Calculated properties

According to PBEsol, Sc2GaO3(BO3) (#11) has a ΔHf of -2.91 eV/atom.
According to HSE06, ThPN (#63) has a ΔHf of -1.42 eV/atom.
At the HSE06+D3 level, AgHgGaTe3 (#8) shows a ΔHf of -0.25 eV/atom.
According to r²SCAN+rVV10, KSrSn (P63/mmc) has a mass density of 3.70 g/cm³, a crystal binding energy relative to isolated atoms of 2.54 eV/atom and a D(EF) of 0.726 per eV per atom.
According to r2SCAN, Cs2GaReO6 (#2) (remark: without LO-TO splitting) has a top zone-centre optical mode of 1004 cm⁻¹.
At the r²SCAN+rVV10 level, Hf5N4Se4 (#10) shows an average volume per atom of 17.1 A^3/atom.
At the PBE against the same mixture level, MgGa3Ge (#129) (compare: mixture) shows a PBE energy relative to the mixture of competing phases of 68 meV/atom.
At the r²SCAN+rVV10 level, Pb2O(SeO3) (C2/m) shows a maximum phonon frequency ω_max at the Gamma point (no NAC) of 816 cm⁻¹, a dominant Raman peak position (120–400 cm⁻¹ window) of 150 cm⁻¹, a Raman scattering efficiency of the strongest peak in the 120–400 cm⁻¹ range of 282.6 10⁻⁹ per cm and steradian, a differential Raman cross-section per unit volume summed over all non-LO lines between 120 and 400 cm⁻¹ of 630.5 10⁻⁹ per cm and steradian and a peak area of the strongest Raman mode in the 120–400 cm⁻¹ region normalized to the area of the entire spectrum of 16 %.